Calculated properties

Q: What does r2SCAN meta-GGA give for an In atom (with a share of the trapped electrons; neighbours O at 2.07, 2.14, 2.20, 2.28 and 2.43 Å; nearest metal In at 2.85 Å; 1.89 Å from the defect) at an O vacancy with one H 2.9 Å away (charge -1; as H on metal; the missing O was bonded to 3 In; the metals nearest to the vacant site are In at 1.9 Å, In at 1.9 Å, In at 2.0 Å, Zn at 2.9 Å and Ga at 3.5 Å) in amorphous InGaZnO<sub>4</sub> generated with a cooling rate of 3 K/ps (remark: a learned potential made the glass; metals trap two of the electrons, and in HSE06 such forms are almost never as stable as charge +1; includes a lasting rearrangement of the glass)?
A: The gain of s electrons in the atom's sphere (relative to the same atom without the defect) is 0.07.

Task: estimate the r2SCAN meta-GGA result for an In atom (with a share of the trapped electrons; neighbours O at 2.15, 2.17, 2.19 and 2.44 Å; H at 1.89 Å; nearest metal Ga at 2.66 Å; 1.74 Å from the defect) at an O vacancy holding one H (charge -1; as H on metal; the missing O was bonded to 1 In and 2 Ga; nearest metals Ga at 1.6 Å, In at 1.7 Å, Ga at 2.2 Å, Ga at 3.3 Å and In at 3.4 Å) in amorphous In-Ga oxide (In:Ga = 1:5) (remark: a learned potential made the glass; metals trap two of the electrons, and in HSE06 such forms are almost never as stable as charge +1; includes a lasting rearrangement of the glass).
Answer: gain of s electrons in the atom's sphere (relative to the same atom without the defect) 0.07

Task: estimate the r2SCAN meta-GGA result for a Zn atom (with a share of the trapped electrons; neighbours O at 1.98, 2.06 and 2.15 Å; nearest metal Zn at 2.44 Å; 1.75 Å from the defect) at an O vacancy with one H 3.7 Å away (charge -1; as H on metal; the missing O was bonded to 4 Zn; the metals nearest to the vacant site are Zn at 1.3 Å, Zn at 1.7 Å, Zn at 1.7 Å, Zn at 2.8 Å and In at 3.3 Å) in a-InZnO (In:Zn = 1:3) (remark: a learned potential made the glass; it may ionize in a larger cell; metals trap two of the electrons, and in HSE06 such forms are almost never as stable as charge +1; includes a lasting rearrangement of the glass).
Answer: gain of s electrons in the atom's sphere (relative to the same atom without the defect) 0.09

Task: estimate the r2SCAN meta-GGA result for an In atom (with a share of the trapped electrons; neighbours O at 2.12, 2.22, 2.29 and 2.38 Å; nearest metal Zn at 2.84 Å; 1.95 Å from the defect) at an O vacancy with one H 3.6 Å away (charge -1; as H on metal; the missing O was bonded to 1 In and 3 Zn; the metals nearest to the vacant site are In at 2.0 Å, Zn at 2.1 Å, In at 2.4 Å, In at 2.6 Å and Zn at 3.1 Å) in a-InZnO (In:Zn = 1:1) (remark: a learned potential made the glass; it may ionize in a larger cell; metals trap two of the electrons, and in HSE06 such forms are almost never as stable as charge +1).
Answer: gain of s electrons in the atom's sphere (relative to the same atom without the defect) 0.19

Q: What does r2SCAN meta-GGA give for a Ga atom (with a share of the trapped electrons; neighbours O at 1.89, 1.90 and 2.06 Å; nearest metal Ga at 2.43 Å; 1.8 Å from the defect) at an O vacancy (charge 0; the missing O was bonded to 3 Ga; nearest metals Ga at 1.3 Å, Ga at 1.8 Å, Ga at 2.9 Å, Zn at 3.4 Å and Ga at 3.5 Å) in amorphous Ga-Zn oxide (Ga:Zn = 2:1) (remark: a learned potential made the glass; includes a lasting rearrangement of the glass)?
A: The gain of s electrons in the atom's sphere (relative to the same atom without the defect) is 0.12.

Task: estimate the r2SCAN meta-GGA result for an In atom (with a share of the trapped electrons; neighbours O at 2.08, 2.13, 2.16 and 2.19 Å; nearest metal In at 2.90 Å; 4.51 Å from the defect) at interstitial H (charge -1; as a hydroxyl; nearest metals Ga at 2.4 Å, In at 2.5 Å, In at 2.8 Å, In at 3.0 Å and In at 3.6 Å) in amorphous In-Ga-Zn oxide (In:Ga:Zn = 3:2:1) (remark: a learned potential made the glass; it may ionize in a larger cell; metals trap two of the electrons, and in HSE06 such forms are almost never as stable as charge +1).
Answer: gain of s electrons in the atom's sphere (relative to the same atom without the defect) 0.05

Task: estimate the r2SCAN meta-GGA result for a Ga atom (with a share of the trapped electrons; neighbours O at 1.91, 1.93 and 1.96 Å; nearest metal Zn at 2.55 Å; 1.65 Å from the defect) at an O vacancy with one H 2.5 Å away (charge -1; as H on metal; the missing O was bonded to 1 Ga and 2 Zn; the metals nearest to the vacant site are Zn at 1.3 Å, Ga at 1.7 Å, Ga at 2.8 Å, Zn at 2.9 Å and Zn at 3.4 Å) in amorphous InGaZnO_x (In/Ga/Zn molar ratio 1/3/6) (remark: a learned potential made the glass; metals trap two of the electrons, and in HSE06 such forms are almost never as stable as charge +1).
Answer: gain of s electrons in the atom's sphere (relative to the same atom without the defect) 0.11

Q: What does r2SCAN meta-GGA give for an In atom (with a share of the trapped electrons; neighbours O at 2.23, 2.24, 2.25, 2.25 and 2.46 Å; nearest metal Ga at 2.57 Å; 3.62 Å from the defect) at interstitial H (charge -1; as a hydroxyl; nearest metals Ga at 2.3 Å, Zn at 2.4 Å, Zn at 2.7 Å, In at 2.8 Å and Ga at 2.8 Å) in amorphous InGaZnO_x (In/Ga/Zn molar ratio 1/3/2) (remark: a learned potential made the glass; metals trap two of the electrons, and in HSE06 such forms are almost never as stable as charge +1; includes a lasting rearrangement of the glass)?
A: The gain of s electrons in the atom's sphere (relative to the same atom without the defect) is 0.10.

Q: What does r2SCAN meta-GGA give for an In atom (with a share of the trapped electrons; neighbours O at 2.11, 2.27 and 2.28 Å; nearest metal In at 2.94 Å; 2.64 Å from the defect) at an O vacancy holding one H (charge -1; as H on metal; the missing O was bonded to 2 In and 2 Zn; nearest metals Zn at 1.7 Å, In at 2.2 Å, Zn at 2.3 Å, In at 2.6 Å and Zn at 3.7 Å) in amorphous InGaZnO_x (In/Ga/Zn molar ratio 3/1/1) (remark: a learned potential made the glass; it may ionize in a larger cell; metals trap two of the electrons, and in HSE06 such forms are almost never as stable as charge +1)?
A: The gain of s electrons in the atom's sphere (relative to the same atom without the defect) is 0.26.

Task: estimate the r2SCAN meta-GGA result for a Zn atom (with a share of the trapped electrons; neighbours O at 1.93, 1.98 and 1.99 Å; nearest metal Ga at 2.47 Å; 1.51 Å from the defect) at an O vacancy (charge 0; the missing O was bonded to 1 Ga and 2 Zn; nearest metals Ga at 1.5 Å, Zn at 1.5 Å, Zn at 2.1 Å, Ga at 3.2 Å and Zn at 3.4 Å) in a-GaZnO (Ga:Zn = 1:2) (remark: a learned potential made the glass).
Answer: gain of s electrons in the atom's sphere (relative to the same atom without the defect) 0.05

Q: What does r2SCAN meta-GGA give for an In atom (with a share of the trapped electrons; neighbours O at 2.12, 2.13, 2.15 and 2.36 Å; nearest metal In at 2.90 Å; 1.72 Å from the defect) at an O vacancy holding one H (charge -1; as H on metal; the missing O was bonded to 4 In; nearest metals In at 1.7 Å, In at 1.8 Å, In at 2.2 Å, In at 2.4 Å and Zn at 3.2 Å) in amorphous InGaZnO_x (In/Ga/Zn molar ratio 5/1/3) (remark: a learned potential made the glass; it may ionize in a larger cell; metals trap two of the electrons, and in HSE06 such forms are almost never as stable as charge +1)?
A: The gain of s electrons in the atom's sphere (relative to the same atom without the defect) is 0.07.